Calculated properties

ωB97M-V//PBE0-D3(BJ) run on gas-phase reaction SiCpMe3 → SiMe3 + Cp (remark: not checked against measurements) finished: ΔH_diss(298 K) of the bond = 325.2 kJ/mol, reaction free energy at 298 K and 1 bar = 270 kJ/mol, reaction free energy at 500 K and 1 bar = 231 kJ/mol, reaction free energy at 700 K and 1 bar = 193 kJ/mol
ωB97M-V//ωB97X-D3(BJ) run on gas-phase dissociation MoO2MeCl⁺ (rearranged) → MoO2Cl + CH3⁺ (remark: not checked against measurements) finished: ΔE of dissociation at 0 K = 3.38 eV
r²SCAN with semicore states run on underdense amorphous InGaZnO4 of density 4.75 g/cm³, Zn atom (bonded to 4 O at 1.89 to 2.48 Å), defect-free, quenched sample 6 (remark: such values missed their lab check; a learned potential made the glass) finished: QCC C_Q for Zn-67 = 43.7 MHz
optB88-vdW//rev-vdW-DF2 run on reaction Al(C2H5)2(hfac)* → Al(C2H5)2* + hfac* on Al-terminated θ-CuAl2(001), hfac: hexafluoroacetylacetonate (remark: this method puts whole depositions too far uphill; the surface itself rearranges) finished: reaction energy with each species adsorbed separately = 0.31 eV